Computed values

At the rev-vdW-DF2 level, the formation of CH₄* and Pt* from Pt(CH₃)* and H* on the Si-terminated (011) surface of PtSi (lattice constants b < a < c) (remark: the saddle is only one stage's, and another may be higher; DFT didn't follow the whole path) shows a Pt-C distance in the transition state (breaking bond) of 2.18 Å, a C-H distance in the transition state (forming bond) of 1.55 Å, a magnitude of the transition state's imaginary frequency (rigid slab) of 753 cm-1, a net Bader charge on the adsorbate in the transition state of -0.50 e and a zero-point correction to the forward barrier of -0.03 eV.